Calculated properties

| Compound | System | Theory | Remark | Reaction energy (relative to the gas-phase molecule and pristine glass, by-product in the gas phase, negative if exothermic) [eV] |
|---|---|---|---|---|
| hydrogenated amorphous Si network (H12Si108) in which 10% of the atoms are H | reaction Si-H + HF → Si-F + H2 of one molecule with one Si-H bond, at a 1.5 Å bond chosen as representative, where the Si under attack has one H neighbor at 1.50 Å and three Si at 2.35, 2.36 and 2.36 Å, and the leaving H is bound to 1 Si | PBE0-D3(BJ) on r2SCAN+rVV10 geometries | the same calculation in r2SCAN+rVV10 missed its lab check on reaction energies; a learned potential made the glass; some cells of the glass have a lower form | -0.77 |